First-principles data

At the r²SCAN level, C diffusion along the coincidence-site-lattice interface between Cu(111) and N-terminated WC-structured TaN(0001) (coincidence-site match of 4:3 surface cells, θ = 30°, TaN strain -0.6%, -0.6%) (remark: this method missed its lab check; an idealized interface) shows an interstitial C migration energy along [-101] of 1.11 eV and an interstitial C migration energy along [1-21] of 1.11 eV.

At the RPBE level, C diffusion along the coincidence interface of Ru(0001) with N-terminated wurtzite AlN(000-1) (coincidence-site match of 4:3 surface cells, θ = 30°, AlN strain 0.5%, 0.5%) (remark: the same calculation in r2SCAN missed its lab check; an idealized interface) shows an interstitial C migration energy along [2-1-10] of 1.46 eV and an interstitial C migration energy along [01-10] of 1.46 eV.

According to r²SCAN, boundary diffusion of C along the commensurate (coincidence) Ir(111)/3C-SiC(111) interface, Si termination (coincidence-site match of 4:3 surface cells, θ = 30°, SiC strain 1.9%, 1.9%) (remark: this method missed its lab check; an idealized interface) has an interstitial C migration energy along [-101] of 1.32 eV and an interstitial C migration energy along [1-21] of 1.32 eV.

At the r²SCAN level, C diffusion along the coincidence interface of Ru(0001) with β-Si3N4(0001) (coincidence-site match of 25:3 surface cells, θ = 30°, Si3N4 strain 2.6%, 2.6%) (remark: this method missed its lab check; an idealized interface) shows an interstitial C migration energy along [2-1-10] of 1.51 eV and an interstitial C migration energy along [01-10] of 1.51 eV.

At the RPBE level, C diffusion along the bcc Mo Σ5[001](210) STGB (remark: the same calculation in r2SCAN missed its lab check) shows an interstitial C migration energy along [001] of 1.42 eV and an interstitial C migration energy along [1-20] of 1.72 eV.